DFT results

hexagonal TaN in P-6m2, cleavage fracture along a (10-10) sheet of B_i defects, WC-type, B at 2.95 atoms/nm² (1 per 4 primitive cells of the plane), neutral cell, cleavage between planes 1.70 Å apart, N outermost on one fracture face and Ta on the other; PBEsol on rescaled r2SCAN geometries (remark: not checked against measurements; may be of another magnetic state; the clean faces are a reconstruction, which may need heat to form); E_seg per B atom (bulk → relaxed cleavage surface, negative values weaken cohesion): -2.69 eV; relative change in relaxed work of separation with respect to the pure crystal: -30.5 %; relaxed cleavage energy (sum over both faces): 2.92 J/m²